{"formula": "Co1 Si2", "sg": "Fm3̄m, #225", "case": "decohesion at a (111) layer of selenium atoms substituting for silicon, CaF2-type structure, Se areal density 2.05 nm⁻² or 1 per 4 in-plane primitive cells, neutral supercell, cut between layers spaced 1.53 Å, Si outermost on both faces", "xc": "r²SCAN", "remark": "not checked against measurements", "change in relaxed work of separation per Se atom (bulk-to-surface segregation energy, negative if embrittling) [eV]": -2.36, "relative change in relaxed W_sep vs. the pure crystal [%]": -23.0, "energy per unit cross-sectional area to cleave into two relaxed surfaces [J m⁻²]": 2.58}